Simulation summary

rev-vdW-DF2+U run on ZnBeS2(110) surface (No. 31), 9.7 Å film finished: ionisation energy = 5.73 eV
DFT (LDA) run on Li3AcBi2 (P-3m1), (11-20) surface, 9.5 Å film finished: ionisation energy = 3.89 eV
PBEsol+D3(BJ) run on ZnBeTe2(010) surface (No. 8), 8.2 Å film finished: ionisation energy = 5.32 eV
rVV10 run on AuAsTe (No. 29), 2D form, 2 layers finished: ionisation energy = 4.84 eV
r2SCAN+rVV10 run on V2Ga2O7(110) surface (No. 12), 4.9 Å film finished: ionisation energy = 4.96 eV
DFT-PBEsol run on AgYSrSTe2(010) surface (No. 63), 14.3 Å film finished: ionisation energy = 3.34 eV
hybrid DFT (HSE06) run on Ge3S2I2 (No. 12), 2D form, 2 layers finished: ionisation energy = 5.49 eV
DFT (r2SCAN) run on HgK2Te2(001) surface (No. 12), 8.4 Å film finished: ionisation energy = 4.18 eV
SCAN run on MgBe2P2 (P-3m1), (11-20) surface, 12.7 Å film finished: ionisation energy = 4.85 eV
DFT-PBEsol run on hafnium dioxide (HfO2) (No. 12), (100) slab, 10.3 Å film finished: ionisation energy = 7.13 eV
HLE16 run on Ba7Sb4O(010) surface (No. 12), 8.5 Å film finished: ionisation energy = 3.35 eV
DFT (r2SCAN) run on V3Sc2O8(100) surface (No. 12), 5.0 Å film finished: ionisation energy = 1.26 eV
r2SCAN+D3(BJ) run on AlNaSi(100) surface (No. 129), 8.2 Å film finished: ionisation energy = 3.42 eV
DFT (r2SCAN) run on CoCeGeH(100) surface (No. 129), 9.9 Å film finished: ionisation energy = 3.35 eV
DFT (r2SCAN) run on ordered SrS0.8Se0.2(100) surface (No. 12), 18.4 Å film finished: ionisation energy = 3.55 eV
HSE03+SOC run on CuAuSeS3(001) surface (No. 11), 22.9 Å film finished: ionisation energy = 5.55 eV
mBEEF run on GeSi5(010) surface (No. 11), 7.7 Å film, hydrogen-capped finished: ionisation energy = 5.20 eV
DFT-PBEsol run on ZnNaKSe2, (001)-oriented slab, about 8 Å thick (on the ordered crystal's own axes), with S for the outermost Se finished: ionisation energy = 4.60 eV
DFT-PBEsol run on AlGaInAs3(11-20) surface (No. 156), 6.2 Å film finished: ionisation energy = 5.13 eV
rVV10 run on SnCaBa, (001)-oriented slab, about 10 Å thick, with Sr for the outermost Ba finished: ionisation energy = 2.93 eV
HSE06@PBE run on Zn3S2Se(11-20) surface (No. 156), 7.7 Å film finished: ionisation energy = 6.69 eV
hybrid DFT (HSE06) run on GaInTe3(100) surface (No. 5), 19.1 Å film (remark: doubtful: the cell's symmetry or starting geometry may have kept it from a lower structure) finished: ionisation energy = 5.57 eV
r2SCAN+rVV10 run on alpha-RuP4 (P21/c), (010) surface, 9.3 Å film finished: ionisation energy = 5.39 eV
DFT (LDA) run on Pt2SSe3 (Pm), sheet, 1 layer (remark: doubtful) finished: ionisation energy = 6.09 eV
PBEsol+D3 run on GaCaLiN2(010) surface (No. 14), 3.4 Å film finished: ionisation energy = 3.90 eV
hybrid DFT (HSE06) run on cubic elpasolite InKCs2Cl6(110) surface, 15.4 Å film finished: ionisation energy = 7.50 eV
MS-B86bl run on Cd2SiO4 (Fddd), (001) surface, 11.8 Å film finished: ionisation energy = 6.57 eV
DFT (LDA) run on CaSb2O4 (No. 12), 2D form, 2 layers finished: ionisation energy = 5.13 eV
vdW-DF-C09 run on Sr2SeBr2 (No. 166), 2D form, 1 layer finished: ionisation energy = 6.88 eV
HSE12s run on HfSTe (No. 156), 2D form, 1 layer (remark: doubtful) finished: ionisation energy = 4.98 eV
hybrid DFT (HSE06) run on scandium orthoaluminate perovskite(100) surface, 10.4 Å film finished: ionisation energy = 7.48 eV
rSCAN run on alpha-Ga2O3 (R-3c), (0001) surface, 9.0 Å film finished: ionisation energy = 7.10 eV